BePuO4(OH) (C2/c)
functional: DFT (r2SCAN)
electron DOS mass m_de: 8.5 m₀
N_c at 300 K: 6.2e+20 per cm³
ΔE to next CB (same spin): 0.02 eV
hole eff. mass: 3.4 m₀
hole density-of-states effective mass: 5.9 m₀
effective density of states in the valence band at 300 K: 3.6e+20 per cm³

LaY2Pd2Al7 (R-3m)
functional: DFT (r2SCAN)
unscreened Drude plasma energy: 4.03 eV
smallest principal value of unscreened ħω_p: 3.13 eV
position of the lowest plasmon resonance: 14.27 eV
total solar absorptance of an opaque surface: 43 %
VLT (10 nm film): 22 %
spectral width of the indefinite-permittivity range: 0.00 eV

rhombohedral Rh4MnSc3 (R-3m, #166)
functional: DFT (r2SCAN)
remark: metallic, and in good metals electrons carry most of the heat
K/μ: 2.23
longitudinal sound velocity: 5.61 km/s
transverse wave speed c_T: 2.97 km/s
average sound speed v_avg: 3.32 km/s
Θ_D: 394 K
κ_L,min: 1.0 W m-1 K-1

monoclinic TcBr2 (C2/m, #12)
functional: r2SCAN+rVV10
bulk elastic modulus: 21 GPa

monoclinic BiAg2AsTe4 (P2/m, #10)
functional: r2SCAN+rVV10
spectral width of the indefinite-permittivity range: 0.00 eV
avg. Im ε_inter for λ from 800 to 2500 nm: 20

orthorhombic AuKRbSb (Ama2, #40)
functional: r2SCAN+rVV10
electron DOS mass m_de: 0.47 m₀
N_c at 300 K: 8.2e+18 per cm³
energy difference between the first and second conduction bands: 0.46 eV
hole eff. mass: 2.0 m₀
hole density-of-states effective mass: 2.2 m₀
effective density of states in the valence band at 300 K: 8e+19 per cm³

triclinic C22H28CuN2O10 (P-1, #2)
functional: r2SCAN+rVV10 shifted to the HSE06 gap
lowest photon energy with direct absorption coefficient α_dir ≥ 1 μm⁻¹: 4.68 eV
computed absorption threshold measured from the band-gap energy: 0.73 eV
lowest photon energy with direct absorption coefficient α_dir ≥ 10 μm⁻¹: 5.30 eV
direct absorption coefficient at 589 nm: 0.00 per μm
theoretical maximum power conversion efficiency of a 0.5 μm thick solar cell from direct absorption: 0.0 %

TiMn2Al5 (I4/mmm)
functional: DFT (r2SCAN)
reflectance at 450 nm: 52 %
reflectance at 550 nm: 56 %
reflectance at 633 nm: 56 %
reflectance at 650 nm: 56 %

tetragonal Pd2TiMgSb2 (I-42d, #122)
functional: DFT (r2SCAN)
average Bader charge of Mg: 1.63 e
average Bader charge of Ti: 1.49 e
average Bader charge of Pd: -1.21 e
average Bader charge of Sb: -0.35 e

triclinic CaZn2As2O8 (P-1, #2)
functional: DFT (r2SCAN)
E_hull: 0.0 meV per atom
energy of cohesion: 4.44 eV atom⁻¹
density ρ: 4.22 g/cc

ScZnGaGe (Pmmm)
functional: DFT (r2SCAN)
lightness in the CIE L*a*b* color space: 85
CIELAB a*: 0.00
b* value: 1
chroma in the CIE L*a*b* colour space: 1

tetragonal Ga3Zn4CaSr2 (P-4m2, #115)
functional: DFT (r2SCAN)
real part ε_1 of the complex permittivity for 633 nm light: -2.5
optical dielectric constant (imaginary part, 633 nm): 22